First-principles data

1. orthorhombic Co2PtPd in Pmmm, no. 47: EAM (force field) shear modulus (Hill average) 66.18 GPa, Young's modulus (Hill average) 180.6 GPa, Poisson's ratio (Hill average) 0.365, longitudinal speed of sound in a polycrystal 4.809 km/s, transverse speed of sound in a polycrystal 2.220 km/s, elastic Debye temperature 317.0 K
2. rhombohedral Al2CF2 in R-3m, no. 166: evGW0@r2SCAN calculated smallest direct gap 3.166 eV
3. orthorhombic In2AlBSb4 in Amm2, no. 38: DFT-r2SCAN density 5.373 g/cm³, mean distance to the nearest neighbour 2.542 Å, lattice constant a 4.316 Å, lattice constant b 8.655 Å, lattice constant c 12.48 Å, mean distance from the Sb site to its first shell of neighbours 2.560 Å
4. monoclinic RbSbF4 in C2, no. 5: mBJ electron effective mass 1.68 electron masses